Computed values

[DFT-HSE06] monoclinic Rh9Sc2La in C2/m, monoclinic, (100) facet, 4.2-Å-thick slab (remark: doubtful: it includes the strain energy of another functional's geometry): surface energy γ = 1.97 J/m^2
[SCAN+rVV10] hexagonal V5BGe3 in P6_3/mcm, hexagonal, Ti replacing vanadium (8-fold site), 1 out of 20 (remark: doubtful: it includes the strain energy of another functional's geometry): ΔE_sub = -0.35 eV
[DFT-r2SCAN] tetragonal La4SrSe5 in I4/mmm, tetragonal, (110) facet, 9.1-Å-thick slab: density of states N(E) averaged over approximately EF ± 0.2 eV = 0.472 states/eV per atom
[DFT-PBEsol] hexagonal Zn2Ag3Sc in P6_3/mmc, hexagonal: density of states N(E) averaged over approximately EF ± 0.4 eV = 0.500 states/eV per atom
[r²SCAN+rVV10] trigonal AlFeCu2O4 in P-3m1, trigonal, (10-10) facet, 12.2-Å-thick slab: maximum atom-resolved spin moment = 4.013 Bohr magnetons
[N12-SX] Ba2LaCo2TaO8 in P4/mmm, neutral La-on-Ba antisite, 28-atom cell: total spin moment ms of the cell = 5 Bohr magnetons, maximum atom-resolved spin moment = 1.827 Bohr magnetons
[DFT-r2SCAN] rhombohedral Mo2VTiO6 in R3, rhombohedral, Sc replacing Ti, 1 out of 4 (remark: doubtful: the cells may differ in a second way, such as a distortion that only some of them made, so their differences needn't come from the stated change): ΔE_sub = -1.56 eV
[N12] K2SnBr4 in C2/m, (100) surface, 18.6 Å film (remark: doubtful: it includes the strain energy of another functional's geometry): surface energy γ = 0.09 J/m^2
[r²SCAN+SOC] cubic InCu2Zr in Fm-3m, cubic, (110) facet, 4.5-Å-thick slab: density of states N(E) averaged over approximately EF ± 0.2 eV = 0.696 states/eV per atom
[DFT-PBEsol] Sn2Si5C in Cm, (010) surface, 7.7 Å film: density of states N(E) averaged over approximately EF ± 0.2 eV = 0.231 states/eV per atom
[DFT-HSE06] monoclinic Ta2S3 in P2_1/m, monoclinic, (110) facet, 5.7-Å-thick slab: theoretical direct band gap = 0.471 eV
[DFT-r2SCAN] trigonal Ti2NbSi2C5 in P3m1, trigonal, neutral C-on-Si antisite defect (site 1 of 2), 30 atoms per supercell, pure elements as reference: defect formation energy = 4.53 eV